Simulation summary

When MgPb2SSe2 (Imm2) is calculated with PET-MAD-S 1.6 (machine-learned potential), the volume is 25.6 Å³/atom.